{"compound": "interstitially incorporated O close to where the SiO2 film meets the 4H-SiC(11-20) substrate", "system": "4H-SiC side of interface 2, 7.4 Å deep, C_1Si_2 in the +2 state, Si_4 in the -2 state", "method": "HSE06", "remark": "one site in one model; this method missed its lab check", "effective correlation energy U (charge +1) [eV]": 0.55, "effective correlation energy U (charge 0) [eV]": 3.26}
{"compound": "zinc blende AlP", "system": "Re replacing Al (Re_{Al})", "method": "DD-RSH-CAM", "remark": "spin-orbit coupling matters here, and is left out; less sure for a partly filled d or f shell", "transition level above valence band (+2/+1) [eV]": 0.45, "transition level below conduction band (+2/+1) [eV]": 2.04, "transition level above valence band (+1/0) [eV]": 1.03, "transition level below conduction band (+1/0) [eV]": 1.46}
{"compound": "CoCp2 adsorbed on bare AlN(10-10)", "system": "non-dissociative adsorption, θ = 1.08 nm⁻²", "method": "r2SCAN+rVV10", "remark": "partly dissociated, with a bond stretched by over 18%; at best metastable, as a reacted form is lower in r2SCAN+rVV10", "shortest bond from adsorbate Co to surface Al [Å]": 2.75, "shortest bond from adsorbate C to surface N [Å]": 1.55, "largest change in Co-C bond length on adsorption [Å]": 2.103, "largest change in C-C bond length on adsorption [Å]": 0.142}
{"compound": "rutile GeO2", "space_group": "P42/mnm", "system": "interstitial H atom complexed with Al replacing Ge (H_{i}–Al_{Ge}), charge 0, C1 symmetry, local vibrational mode: the highest of 4, mainly a stretch of O-H", "method": "PBEsol at r2SCAN's lattice", "harmonic wavenumber [cm-1]": 3103}
{"compound": "gas-phase loss of an Br atom from BBr3(thf), giving BBr2(thf)", "system": "thf: tetrahydrofuran", "method": "CCSD(T)//ωB97X-D3(BJ)", "remark": "not checked against measurements", "bond dissociation energy at 0 K [eV]": 4.13}
{"compound": "α-cristobalite SiO2(101) with 4.9 single silanols per nm²", "system": "B atom (in a molecule with no bond to the surface; bonded to 3 O) of intact adsorbed B(OMe)3, coverage 0.61 per nm²", "method": "HSE06 ΔSCF on r2SCAN+rVV10 geometries", "remark": "not checked against measurements", "core-level B 1s binding-energy shift (relative to B bonded to 3 O in gaseous B(OMe)3) [eV]": 0.81}
{"compound": "Cu(hfac)2 adsorbed on Al/Cu-terminated θ-CuAl2(101)", "system": "hfac: hexafluoroacetylacetonate", "method": "detailed balance with unit sticking on rev-vdW-DF2", "remark": "this method missed its lab check on binding energies; a bond is so stretched that an adsorbate may be little more than its pieces; some starts fell apart, so it may be short-lived", "log10 of the desorption rate constant in s⁻¹ (200 °C)": -22.5, "log10 of the desorption rate constant in s⁻¹ (300 °C)": -15.4, "log10 of the desorption rate constant in s⁻¹ (400 °C)": -10.5}
{"compound": "h-BN", "space_group": "P63/mmc", "system": "interstitial Cu atom (Cu_{i}), chemical potentials referenced to the elemental phases", "method": "rev-vdW-DF2 with HSE06 band edges", "remark": "a lower state may be missing; not checked against measurements", "formation energy with Fermi level in mid gap [eV]": 3.23, "most stable charge with Fermi level in mid gap [e]": 1}
{"compound": "GaSb (F-43m) with 6.25% of the Sb atoms replaced by Se (1.1×10²¹ cm⁻³)", "system": "neutral dopants in a periodic supercell, lattice constants fixed at the undoped r2SCAN+rVV10 values, without SOC", "method": "HSE06 on r2SCAN geometries", "remark": "not checked against measurements", "shift of the valence band edge on doping (aligned at the host's cores) [eV]": -0.137, "spectral weight kept by the valence band edge [%]": 94, "share of the valence band edge on Se [%]": 2.2, "shift of the conduction band edge on doping (aligned at the host's cores) [eV]": -0.417, "spectral weight kept by the conduction band edge [%]": 83, "share of the conduction band edge on Se [%]": 4.3}
{"compound": "amorphous In-Ga-O with In:Ga = 1:2", "system": "H atom (neighbours Ga at 1.71 Å (which has 4 O), In at 2.04 Å (5 O), In at 2.34 Å (5 O); nearest O at 2.40 and 2.41 Å) at an O vacancy holding one H (charge +1; as H on metal; the missing O was bonded to 3 In and 1 Ga; nearest metals Ga at 1.9 Å, In at 2.1 Å, In at 2.3 Å, In at 2.7 Å and In at 3.6 Å)", "method": "HSE06 on r2SCAN geometries", "remark": "such values missed their lab check, which had only other elements; a learned potential made the glass", "quadrupole coupling C_Q of ²H [MHz]": 0.045, "field-gradient asymmetry η": 0.67}
{"compound": "clean MgO(100)", "system": "ordered monolayer of the alcohol C18H38O (R-OH → RO* + H*, R = octadecyl, H* on a surface anion), 3.25 molecules/nm², 2 per cell", "method": "BEEF-vdW on rev-vdW-DF2 geometries", "remark": "not checked against measurements; protons moved, so the layer isn't quite the equation's product", "reaction energy per molecule (from the uncoated surface and the gas, negative if favourable) [eV]": -1.66}
{"compound": "second intermediate in the aqueous cleavage of the Ge-O bond of Ge(OH)3-OH by H2O2 (keeping its O-O bond)", "system": "3 further explicit waters, etchant at 1 mol/L, associative path; at this point: adduct", "method": "ωB97M-V/SMD//B3LYP-D4", "Ge-O Wiberg bond order (bond to the leaving group)": 0.74, "intrinsic atomic orbital charge on the leaving O [e]": -0.88}
{"compound": "unsupported 6-cation-layer ZrO2 (001) slab cleaved from the antipolar Pbca phase", "system": "indexed to 10.1 Å × 5.3 Å × 5.1 Å, uncovered surfaces, 1 Ge for Zr per 53 Å² of cell area, dopants in the subsurface cation layer", "method": "r2SCAN+rVV10", "remark": "not checked against measurements", "mean change on doping in the bond vectors of cation layer 1 (counted from the face near the dopants) [Å]": 0.55, "mean change on doping in the bond vectors of cation layer 2 (counted from the face near the dopants) [Å]": 0.43, "mean change on doping in the bond vectors of cation layer 3 (counted from the face near the dopants) [Å]": 0.08, "mean change on doping in the bond vectors of cation layer 4 (counted from the face near the dopants) [Å]": 0.02, "mean change on doping in the bond vectors of cation layer 5 (counted from the face near the dopants) [Å]": 0.01, "mean change on doping in the bond vectors of cation layer 6 (counted from the face near the dopants) [Å]": 0.00}
{"compound": "Y–O bond cleavage in YCl2(H2O)-OY(OH)2(H2O) (a cluster model of Y2O3) by HF together with H3O⁺ in aqueous solution", "system": "3 more waters included explicitly, 1 mol dm⁻³ etchant with its components already associated, metal first takes up the new ligand", "method": "LC-ωPBE-D3(BJ)/SMD//B3LYP-D4", "remark": "this method missed its lab check; the change with temperature is unreliable; the metal has fewer neighbors than in many solids, so may react far more easily than its film; the metal may hold too few waters; ωB97M-V's barriers on metals are below measured ones; forms with a further bridge, which can be much lower, were left out", "log10 of the Eyring rate per bond in s⁻¹ (80 °C, 1 mol/L of preassociated etchant)": 7.8}
{"compound": "a-InGaZnO (In:Ga:Zn = 3:2:1)", "system": "Zn atom (neighbours O at 1.95, 1.96 and 1.97 Å; H at 1.85 Å; nearest metal Zn at 3.09 Å; 1.85 Å from the defect) at an O vacancy holding one H (charge +1; as H on metal; the missing O was bonded to 1 In, 1 Ga and 2 Zn; nearest metals In at 2.0 Å, Zn at 2.1 Å, Zn at 2.3 Å, Ga at 2.5 Å and In at 3.6 Å)", "method": "HSE06 ΔSCF on r2SCAN geometries", "remark": "not checked against measurements; a learned potential made the glass; includes a lasting rearrangement of the glass; without the cell's charged background, about 0.2 eV higher per unit of positive charge", "core-level Zn 2p binding-energy shift (relative to its element's mean in the defect-free film) [eV]": 0.40}
{"compound": "wz-ZnO with a cation-site Ca concentration of 25%", "system": "(0001) film, +3% biaxial strain, one Zn36Ca12O48 SQS", "method": "LDA", "remark": "not checked against measurements", "electromechanical coupling kt² [%]": 25.5}
{"compound": "reaction Al(N(CH3)2)Br* → AlBr* + N(CH3)2* on Al-terminated D023-ZrAl3(110)", "method": "optB88-vdW//rev-vdW-DF2", "remark": "this method puts whole depositions too far uphill", "reaction energy (each species adsorbed separately) [eV]": 0.20}
{"compound": "reaction MoH2Cp2* → MoH2(cyclo[CCHCHCHCH])(Cp)* + H* on Mo(321) precovered with 10.8 O per nm²", "system": "slab area 1.67 × 10⁻¹⁴ cm² per cell", "method": "optB88-vdW//rev-vdW-DF2", "remark": "the same calculation in rev-vdW-DF2 missed its lab check on clean surfaces' barriers; the barrier may be too low, as DFT didn't follow the whole path; the path may rise further; only an estimate, as no saddle converged", "energy of the transition state relative to the gas-phase reactant [eV]": -1.07}
{"compound": "amorphous In-Ga-O with In:Ga = 2:1", "system": "O atom (of a hydroxyl; neighbours In at 2.15 Å (which has 6 O), In at 2.16 Å (6 O); H at 0.969 Å; 0.97 Å from the defect) at interstitial H (charge +1; as a hydroxyl; nearest metals In at 2.5 Å, In at 2.6 Å, In at 2.8 Å, Ga at 2.9 Å and In at 3.0 Å)", "method": "LAK on r2SCAN geometries", "remark": "such values missed their lab check; a learned potential made the glass; includes a lasting rearrangement of the glass", "quadrupole coupling C_Q of ¹⁷O [MHz]": -7.12, "field-gradient asymmetry η": 0.43}
{"compound": "a-InGaZnO (In:Ga:Zn = 1:4:1)", "system": "O atom (bonded to 3 Ga at 1.87 to 2.03 Å), quenched sample no. 8, free of defects", "method": "r2SCAN", "remark": "such values missed their lab check; a learned potential made the glass", "quadrupole coupling C_Q of ¹⁷O [MHz]": 5.85, "field-gradient asymmetry η": 0.17}
{"compound": "reaction of SiCl(CH3)3 with PH3 to form CH3Si(CH3)2PH2 and HCl in the gas phase", "method": "PW6B95-D3(BJ)//ωB97X-D3(BJ)", "remark": "the same calculation in ωB97M-V missed its lab check on activation energies", "transition-state enthalpy at 298 K (relative to the separated reactants, singlet path, step 2 of 2) [kJ/mol]": 148.2}
{"compound": "cluster of 4 Re atoms on a MoSe2 monolayer", "system": "not reacted with the substrate", "method": "rev-vdW-DF2", "remark": "the same calculation in r2SCAN+rVV10 missed its lab check; rests on an intact structure that is metastable against reacting with the surface", "energy of the heaped or upright form less the flat-lying form [eV]": -0.75}
{"compound": "bare Ag(111)", "system": "ordered monolayer of the carboxylic acid C8H8O2 (R-COOH → RCOO* + ½ H2, R = benzyl), 3.47 molecules per nm², 1 per cell", "method": "r2SCAN+rVV10 on rev-vdW-DF2 geometries", "remark": "not checked against measurements", "reaction energy per molecule (from the uncoated surface and the gas, negative if favourable) [eV]": -0.97, "work function of the uncoated surface [eV]": 4.57}
{"compound": "Al-Sc compound Al3Sc", "space_group": "Pm-3m", "system": "isolated 1.3 nm thick (110) slab, thickness 9 atomic layers, two Al-terminated surfaces, plus an ordered top-side H adlayer, areal density 4.2 at./nm²", "method": "r2SCAN", "relaxed interlayer spacing (layers 1 and 2 from the top) [Å]": 1.378, "relaxed interlayer spacing (layers 2 and 3 from the top) [Å]": 1.484, "relaxed interlayer spacing (layers 3 and 4 from the top) [Å]": 1.451}
{"compound": "Co diffusion along the coincidence interface of Cu(111) with Al-terminated α-Al2O3(0001)", "system": "13:4 lattice match, 13.9° rotation, strains of -4.2% and -4.2% in Al2O3", "method": "PBEsol", "remark": "the same calculation in r2SCAN missed its lab check; an idealized interface; the cell's two interfaces act on each other across the thin layer", "energy of the substitutional Co above the most stable state of Co there [eV]": 0.00, "energy of the Co interstitial or interstitialcy above the most stable state of Co there [eV]": 0.53}
{"compound": "zinc blende InP", "space_group": "F-43m", "system": "interstitial H atom complexed with C replacing P (H_{i}–C_{P}), charge-state-specific ground-state geometry", "method": "HSE06", "relaxation volume (charge 0) [Å³]": -7.1, "slope of the formation energy with tensile biaxial strain in the (001) plane (charge 0) [meV/%]": 28, "slope of the formation energy with tensile strain under uniaxial stress along [110] (charge 0, minimum over orientations) [meV/%]": -3, "slope of the formation energy with tensile strain under uniaxial stress along [110] (charge 0, maximum over orientations) [meV/%]": 32}
{"compound": "hafnium oxide (HfO2)", "space_group": "Pca21", "system": "N replacing O complexed with N replacing O (N_{O}–N_{O}), charge +3, spin 1/2, on the O site with 3 Hf at a mean 2.10 Å and the O site with 4 Hf at a mean 2.18 Å, about C1 symmetry, nucleus: O with 4 Hf at 2.14 to 2.28 Å, 4.39 Å from the atom with the most spin", "method": "r2SCAN on HSE06 geometries", "remark": "the electron may be partly the host's own; in a test radical the isotropic part was over 25% off the all-electron value", "isotropic ¹⁷O hyperfine coupling a [MHz]": -3.45, "axial ¹⁷O hyperfine coupling b (A∥ = a + 2b) [MHz]": -1.46}
{"compound": "Pca2₁ ZrO2 with 6.25% La on cation sites, compensated by vacancies on 1.56% of O sites", "system": "ε = +2% (biaxial), (001) film, Zr30La2O63 SQS supercell, uniform P reversal along the tetragonal-mediated path", "method": "r2SCAN+rVV10", "mean travel of the anions relative to the cations [Å]": 0.425, "effective charge of an anion over its travel [e]": -1.88}
{"compound": "CH3CH2I* → CH2CH2I* + H* on acac-precovered Ru(0001) (2.5 acac/nm²)", "system": "1.59 nm² cell, acac: acetylacetonate", "method": "harmonic transition-state theory on optB88-vdW//rev-vdW-DF2", "remark": "the same calculation in rev-vdW-DF2 missed its lab check on clean surfaces' barriers; the barrier may be too high, as the path starts above the reactants' lowest state", "log10 of the forward rate constant in s⁻¹ (200 °C)": -7.5, "log10 of the forward rate constant in s⁻¹ (300 °C)": -4.1, "log10 of the forward rate constant in s⁻¹ (400 °C)": -1.7, "log10 of the reaction probability per collision from the gas (300 °C, if the layer doesn't block it)": -7.7}
{"compound": "bare Rh(111)", "system": "ordered monolayer of the phosphonic acid C11H23O3P (R-PO(OH)2 → RPO3H* + ½ H2, R = undec-10-enyl), 4.6 molecules per nm², 2 per cell", "method": "r2SCAN+rVV10 on rev-vdW-DF2 geometries", "remark": "not checked against measurements", "reaction energy per molecule (from the uncoated surface and the gas, negative if favourable) [eV]": -2.54, "work function of the uncoated surface [eV]": 5.25}
{"compound": "solid Pd(C11H21N2)(allyl) (C11H21N2 has SMILES CC(=CC(C)=NC(C)C)[N-]C(C)C)", "system": "molecular crystal, space group P21/c, Z = 4 in the primitive cell", "method": "r2SCAN+rVV10//rev-vdW-DF2", "remark": "the same calculation in rev-vdW-DF2 missed its lab check on differences between like compounds", "static sublimation energy (no vibrations) [kJ/mol]": 125.7, "sublimation enthalpy at 298 K (estimated as the static energy minus 2RT) [kJ/mol]": 120.8}
{"compound": "gaseous In(iPr)3", "system": "name: triisopropylindium", "method": "G0W0@ωB97X-D3(BJ)//ωB97X-D3(BJ)", "remark": "not checked against measurements", "binding energy of occupied level 8 (counted from the highest, with levels of like energy grouped) [eV]": 15.4, "binding energy of occupied level 9 (counted from the highest, with levels of like energy grouped) [eV]": 18.5, "binding energy of occupied level 10 (counted from the highest, with levels of like energy grouped) [eV]": 18.7, "binding energy of occupied level 11 (counted from the highest, with levels of like energy grouped) [eV]": 22.0, "binding energy of occupied level 12 (counted from the highest, with levels of like energy grouped) [eV]": 22.0, "binding energy of occupied level 13 (counted from the highest, with levels of like energy grouped) [eV]": 23.2}